DFT results

compound & symmetry & functional & near-Fermi-level density of states (DOS, window half-width ≈ 0.2 eV) [states/eV per atom] & ⟨vF⟩ [10⁵ m/s] \\
\hline
InSn & P4/mmm & rMS-RPBEl & 0.503 & 11.81 \\